Simulation summary

Crystal & Symmetry & Functional & Density of states within about 0.2 eV of the Fermi energy [states/eV per atom] \\
\hline
ZnSe & P6$_{3}$/mmc & rSCAN & 0.079 \\